Calculated properties

## UBeSi [P63/mmc]
r²SCAN results
crystallographic density D_x: 8.68 g/cc
cohesive energy: 5.01 eV/atom
N(E_F): 0.51 per eV per atom

## orthorhombic SnTe [Pnma, #62]
r²SCAN+rVV10 results
crystallographic density D_x: 6.35 g/cc
cohesive energy: 3.26 eV/atom
observed: SnTe (Fm-3m): density = 6.48 g/cm³, cohesive energy = 568 kJ/mol (heats of formation)

## orthorhombic Ba₅Al₁₂ [Immm, #71]
PBE results
crystallographic density D_x: 3.41 g/cc
formation energy with respect to competing phases: 52 meV atom⁻¹
cohesive energy: 3.18 eV/atom
N(E_F): 0.70 per eV per atom

## cubic Ni₂NbGe [Fm3̄m, #225]
r²SCAN results
crystallographic density D_x: 8.97 g/cc
cohesive energy: 5.13 eV/atom
N(E_F): 0.46 per eV per atom